the short-circuited Ru(0001)/Pca2_1-Hf0.5Zr0.5O2(111)/Ru(0001) heterostructure (6 cation planes thick, ordered alloy, hcp Ru strained to fit the film, abrupt single-domain model, polarization relative to cubic fluorite, W replacing the metal in the top electrode's first plane, P pointing toward the top interface) was studied in PBEsol with a finer k-mesh on r2SCAN+rVV10 geometries (remark: the same calculation in HSE06 missed its lab check; the film became distorted at an interface), where its electron barrier (interface that the polarization points away from) equals 1.49 eV, its electron barrier (interface that the polarization points toward) equals 1.05 eV, its hole barrier (interface that the polarization points away from) equals 2.53 eV and its hole barrier (interface that the polarization points toward) equals 2.96 eV.
the sublimation 1/3 Sn3(Me)6S3(s) → SnC2H6S(g) (molecular solid, space group: P21/c, formula units per primitive cell: 8) was studied in PBE0-D4//rev-vdW-DF2 (remark: the same calculation in rev-vdW-DF2 missed its lab check on differences between like compounds), where its sublimation enthalpy at 298 K equals 220.3 kJ/mol.
the H*-assisted removal of one ligand from Ir(acac)2* as Hacac* to leave Ir(acac)* on Ir(100) (Hacac: acetylacetone (enol), acac: acetylacetonate) was studied in r2SCAN+rVV10//rev-vdW-DF2 (remark: this method puts whole depositions too far uphill), where its reaction energy (each species adsorbed separately) equals -0.25 eV.
the reaction Hf(N(CH3)2)3(NH2)* → Hf(N(CH3)2)3(NH)* + H* on Hf/N-terminated HfN(100) was studied in RPBE//rev-vdW-DF2, where its activation barrier from the adsorbed reactant equals 1.32 eV.
Within optB86b-vdW on r2SCAN geometries, interstitial Pd in Ti2AlC (P63/mmc) (remark: not checked against measurements) is found to have a solution energy (against bulk Pd) of -0.18 eV.
the reaction SiH3N(CH3)2* → N(CH3)2* + SiH3* on Si-terminated C54-TiSi2(111) precovered with 8.8 Br per nm² (1.36 nm² surface supercell) was studied in r2SCAN+rVV10//rev-vdW-DF2 (remark: the same calculation in rev-vdW-DF2 missed its lab check on clean surfaces' barriers; the layer has a lower arrangement that the search missed; the surface itself rearranges; the layer rearranges into a higher form than its reference, and a lower one may exist; the search may have missed a lower arrangement of the layer; may include a further rebuilding of the surface; the layer is metastable; only an estimate, as no saddle converged), where its energy of the transition state relative to the gas-phase reactant equals 1.66 eV.
Within PBEsol on HSE06 geometries, the complex formed by a H interstitial defect and a Sr dopant on a Hf site in ordered Hf0.5Zr0.5O2 (No. 7) (polar orthorhombic phase, Hf and Zr in alternate (001) planes, charge 0, spin 1/2, about C1 symmetry, nucleus: O with 1 O at 2.08 Å, 2 Zr at 2.21 to 2.31 Å and 2 Hf at 2.23 to 2.24 Å, 2.08 Å from the atom with the most spin) (remark: this charge is never the stable one) is found to have an isotropic ¹⁷O hyperfine coupling a of -50.6 MHz, an axial ¹⁷O hyperfine coupling b (A∥ = a + 2b) of -54.6 MHz, a quadrupole coupling eQVzz/h of ¹⁷O of -4.91 MHz and a net spin on the atom (in its Voronoi cell) of 0.344 electrons.
the transition state of the gas-phase protolysis Sn(CH3)2I2 + HI → Sn(CH3)I3 + CH4 (singlet path) was studied in ωB97X-D3(BJ), where its magnitude of the imaginary frequency equals 1185 cm-1 and its total Hirshfeld charge on the first reactant's atoms equals 0.22 e.
the aqueous reaction H3PO4 + H8O13Si8 (SMILES O[Si]12O[SiH]3O[SiH]4O[SiH]5O[SiH](O3)O[SiH](O[SiH](O5)O[SiH](O4)O1)O2) → H2O + H9O16PSi8 (SMILES O=P(O)(O)O[Si]12O[SiH]3O[SiH]4O[SiH]5O[SiH](O3)O[SiH](O[SiH](O5)O[SiH](O4)O1)O2) (un-ionized molecules at 1 M in pure water, without explicit solvation) was studied in ωB97M-V/C-PCM//B3LYP-D4 (remark: checked against only a few measurements), where its Gibbs energy of reaction at 25 °C equals 17.3 kJ/mol.
Within optB88-vdW//rev-vdW-DF2, the reaction Rh(acac)(cod)* → Rh(acac)* + cod* on Rh(211) precovered with 7.3 CO per nm² (1.78 nm² cell, acac: acetylacetonate, cod: 1,5-cyclooctadiene) (remark: the same calculation in rev-vdW-DF2 missed its lab check on clean surfaces' barriers; DFT didn't follow the whole path) is found to have an activation barrier from the adsorbed reactant of 2.85 eV and an energy of the transition state relative to the gas-phase reactant of 0.63 eV.
An O atom (neighbours Ga at 2.07 Å (which has 4 O), In at 2.16 Å (4 O), In at 2.18 Å (5 O), Zn at 2.18 Å (5 O); 2.15 Å from the defect) at an O vacancy (charge 0; the missing O was bonded to 2 In and 1 Ga; nearest metals In at 1.6 Å, Ga at 1.7 Å, In at 2.4 Å, Zn at 3.3 Å and In at 3.6 Å) in amorphous In-Ga-Zn oxide (In:Ga:Zn = 5:1:6) was studied in LAK with a full core hole on r2SCAN geometries (remark: such values missed their lab check; a learned potential made the glass; it may ionize in a larger cell), where its shift of the onset of the O K-edge absorption (relative to the same atom without the defect) equals -0.20 eV and its shift of the centroid of the O K-edge absorption (relative to the same atom without the defect) equals -0.43 eV.
A C atom (in C4H10Al; bonded to 2 H, C and Al) of reacted AlEt3 (split into C4H10Al (on Al and N) and C2H5 (on Al)) on bare AlN(10-10) (coverage 1.08 per nm²) was studied in PBEsol ΔSCF on r2SCAN+rVV10 geometries (remark: its lab check passed, but had no case like this; other products may be lower), where its core-level C 1s binding energy (from the vacuum level of the adsorbate-free surface, calibrated to one measured line) equals 289.14 eV.
Within rev-vdW-DF2, the band of the Si-O stretch of OH bonded to Si (mixed with the motion of the slab's own bonds; the lower in wavenumber of 2 such; one mode per cell) at the reacting site after the step O-SiMe3* + HfCl4 → O-HfCl3* + SiMe3Cl (earlier: SiMe3(NMe2) binds at O-H and loses NMe2 as HNMe2) on hydroxylated α-cristobalite SiO2(101) (single silanols, 4.9 OH/nm²) (1.6 nm² supercell) (remark: the product may have lower forms) is found to have a mean length of the stretching bonds of 1.648 Å.
the reaction of H3O⁺(aq) with the InP model cluster In(OH)2(H2O)-PH2 that hydrolyzes the In–P bond (1 M etchant, no further explicit water, hydrolysis) was studied in r2SCAN-D4/SMD//B3LYP-D4 (remark: this method missed its lab check; includes the metal's uptake of water; the metal may hold too few waters; with so few waters the separated reactants lie too high, so the etchant seems too reactive), where its Gibbs energy of the reactant complex relative to the separated reactants (25 °C) equals -95.9 kJ/mol, its Gibbs energy of the first transition state relative to the separated reactants (2 H transfers, 25 °C) equals 1.8 kJ/mol, its Gibbs energy of the intermediate relative to the separated reactants (with the bond whole and no new group other than water on the metal, 25 °C) equals -55.5 kJ/mol and its Gibbs energy of the product complex relative to the separated reactants (25 °C) equals -22.9 kJ/mol.
A La dopant on an Al site in B3 AlP (with 1 × 10²⁰ cm⁻³ of charge-neutral defects) was studied in PBEsol (partly with r2SCAN force constants) + T-matrix and Boltzmann transport (remark: the same calculation in r2SCAN missed its lab check; from a small supercell, whose images affect the defect strongly), where its lattice thermal conductivity at 300 K (with only the defect's mass change) equals 37.1 W/(m K) and its lattice thermal conductivity at 300 K (with only the defect's force-constant change) equals 34.5 W/(m K).
Within rev-vdW-DF2 on r2SCAN+rVV10 geometries, one CO2 molecule on free-standing monolayer h-BN with a 13-atom hole of the three rings about one B, singly H-terminated at all 9 rim atoms (remark: r2SCAN+rVV10 missed its lab check on the few such cases measured; partly strain, at r2SCAN+rVV10's lattice constant; only a gas that has settled in a well meets a barrier) is found to have an energy relative to the free gas (at the transition state for passing through) of -0.148 eV.
a V_S–2H complex near the a-HfO2/monolayer WS2 interface (interface 1, 1.5 Å deep in the monolayer WS2) was studied in HSE06+D3(BJ) (remark: one site in one model; shallow levels aren't counted; the passivant doesn't stay bonded at the defect; its depth differs with its charge), where its stable charge with the Fermi level at the VBM of monolayer WS2 equals 2 e and its stable charge with the Fermi level at the CBM of monolayer WS2 equals -1 e.
Within HSE06 + transition-state theory with r2SCAN prefactors, H_i in a-Sn-Zn-O (Sn:Zn = 1:1) (N = 155 atoms, sample 1) (remark: a learned potential made the glass; the activation energy is too high, to judge by measurements on In-Ga-Zn oxides) is found to have an activation energy of the defect's diffusivity (charge +1, 100 to 400 °C) of 1.42 eV and a log10 of the diffusivity's Arrhenius prefactor in cm²/s (charge +1, 100 to 400 °C) of -0.9.
Within ωB97X-D3(BJ), gaseous WF6(thf) (name: hexafluoro(tetrahydrofuran)tungsten) is found to have a W-F distance (center to ligand) of 1.863 Å, a W-O distance of 2.249 Å, a smallest F-W-F angle of 76 degrees, a largest F-W-F angle of 149 degrees, a smallest F-W-O angle of 74 degrees and a largest F-W-O angle of 142 degrees.
Within HISS, N at an O vacancy near the interface of amorphous Al2O3 with ZnO(11-20) (distance from interface 1 into the ZnO: 0.5 Å) (remark: one site in one model; shallow levels aren't counted; the defect moves or rebonds away from this site; includes a wider rearrangement of the stack; a more oxidized form may be more stable; a charge that is stable in HSE06 wasn't tried in r2SCAN; its depth differs with its charge) is found to have a stable charge with the Fermi level at the VBM of ZnO of 5 e and a stable charge with the Fermi level at the CBM of ZnO of -1 e.
TiSi thermal ALD on TiSi(210), Si-terminated (axes b < c < a), dosing Ti(N(CH3)2)4, then SiCl4, then H2 (doses: 10 Pa for 2 s then 100 Pa for 10 s then 100 Pa for 10 s, with 5 s purges) was studied in a mean-field microkinetic model on r2SCAN+rVV10//rev-vdW-DF2 (worse than guessing on published processes) (remark: this model missed its lab check; growth from the precursor alone may be false; the model has no sink for the precursor's carbon, so any that stays limits growth; saturation is unsure, as dense layers rebuild the surface; self-limited growth, with solid TiN favoured; the precursor alone deposits more if its residues can form a compound; growth that counts as self-limited may still rise with the dose), where its net Si growth per cycle (300 °C) equals 1.8 atoms/nm² and its net Ti growth per cycle (300 °C) equals 2.3 atoms/nm².
Within DFT-r2SCAN, the (103)[010] symmetric tilt grain boundary in C11b MoSi2 (0 K tensile test along the boundary normal without Poisson contraction, 36-site bicrystal, smallest width 3.2 Å, boundary separation 12 Å, cutoff energy 450 eV, strain referenced to the pristine bicrystal length, tensile positive) (remark: not fully relaxed) is found to have a normal stress (at 14.25% strain) of 23.5 GPa and a normal stress (at 15% strain) of 22.0 GPa.
An O atom (bonded to 2 Ga and 1 Zn; 3.73 Å from the defect) at an O vacancy with one H 3.9 Å away (charge -1; as H on metal; the missing O was bonded to 1 Ga and 3 Zn; the metals nearest to the vacant site are Ga at 1.6 Å, Zn at 1.6 Å, Ga at 2.0 Å, Ga at 3.2 Å and Ga at 3.3 Å) in amorphous In-Ga-Zn oxide (In:Ga:Zn = 1:3:2) was studied in DFT-r2SCAN (remark: such values missed their lab check; a learned potential made the glass; it may ionize in a larger cell; metals trap two of the electrons, and in HSE06 such forms are almost never as stable as charge +1), where its quadrupole coupling C_Q of ¹⁷O equals 5.14 MHz and its field-gradient asymmetry η equals 0.33.
The reaction NH3(g) → NH2* + H* (dissociative adsorption) at the two atoms of one dimer (bare Si and bare Si) on 3C-SiC(001)-2×1 with H on all other surface sites (surface cell area 1.52 nm²) was studied in transition-state theory on HSE06-D3(BJ)//r2SCAN+rVV10 (remark: r2SCAN+rVV10 missed its lab check on barriers), where its log10 of the rate constant of crossing the barrier in s⁻¹ (from the adsorbed state, 1100 °C) equals 10.0, its log10 of the rate constant of crossing the barrier in s⁻¹ (from the adsorbed state, 1350 °C) equals 10.5 and its log10 of the rate constant of crossing the barrier in s⁻¹ (from the adsorbed state, 1600 °C) equals 10.8.